First-principles data

wurtzite GaN [P63mc], Mn on Ga's site next to interstitial Li, charge +1, spin 2, about C1 symmetry, nucleus: Mn with 4 N at 1.91 to 2.13 Å and 1 Li at 2.35 Å, part of the defect and with the most spin | HSE06 hybrid DFT (remark: not checked against measurements) | manganese-55 quadrupolar coupling constant -50.5 MHz | nuclear quadrupole coupling asymmetry η 0.66
hafnium(IV) silicate [I4₁/amd], Mn dopant on a Hf site, charge +2, spin 5/2, about Cs symmetry, nucleus: Mn with 6 O at 1.85 to 2.07 Å, part of the defect and with the most spin | DD-PBE0 on HSE06 geometries (remark: not checked against measurements) | manganese-55 quadrupolar coupling constant 23.1 MHz
elemental silicon, Mn–Au complex (Mnᵢ–Au_Si), charge -1, spin 5/2, about C3v symmetry, nucleus: Mn with 9 Si at 2.50 to 2.76 Å and 1 Au at 2.52 Å, part of the defect and with the most spin | PBEsol on HSE06 geometries (remark: not checked against measurements; not a gapped ground state in this method; sensitive to the k-mesh) | manganese-55 quadrupolar coupling constant -31.4 MHz
Si2N2O [Cmc21], Mn on Si's site, charge 0, spin 3/2, about C1 symmetry, nucleus: Mn with 1 O at 1.77 Å and 3 N at 1.81 to 1.84 Å, part of the defect and with the most spin | HSE06 hybrid DFT (remark: not checked against measurements; the sign means little, as η is near 1) | manganese-55 quadrupolar coupling constant -74.5 MHz | nuclear quadrupole coupling asymmetry η 0.99
rutile SnO2 [P42/mnm], Mn on Sn's site, charge -1, spin 2, about C2h symmetry, nucleus: Mn with 6 O at 1.95 to 2.12 Å, part of the defect and with the most spin | PBEsol on HSE06 geometries (remark: not checked against measurements) | manganese-55 quadrupolar coupling constant 46.0 MHz